Simulation summary

crystal & symmetry & system & theory & remark & surface energy [J/m²] \\
\hline
RbK3Na2As2 & P3m1 & (11-20) surface, 13.3 Å film & r2SCAN+rVV10 & - & 0.42 \\
HfZnN2 & P3m1 & (11-20) facet, 8.1 Å slab & r2SCAN+rVV10 & - & 2.01 \\
BaAsF & Cmcm & (001) facet, 10.8 Å slab & r²SCAN & - & 0.43 \\
Ge5S2Se2Te & Cm & (010) surface, 7.8 Å film & SG4 & doubtful: it includes the strain energy of another functional's geometry & 0.29 \\